First-principles data

crystal  space group  case  method  remark  result
HfS2  -  sheet  WC+SOC  -  orientationally averaged effective hole mass (harmonic average) 0.234 m_0
W2Mo2S3Se5  P3m1  -1% biaxial strain in the (0001) plane  GFN1-xTB (tight binding)  -  orientationally averaged effective hole mass (harmonic average) 1.183 m_0; strain-induced change in total energy 2.210 meV/atom; mean in-plane stress (negative in compression) -1.950 GPa
SnSi2O6  C2  -  GGA-PBEsol  doubtful  orientationally averaged effective hole mass (harmonic average) 3.024 m_0
tetragonal ordered Ga₀.₈Al₀.₂As  I4̄, No. 82  -2.4% (001) biaxial strain  WC  -  orientationally averaged effective hole mass (harmonic average) 0.102 m_0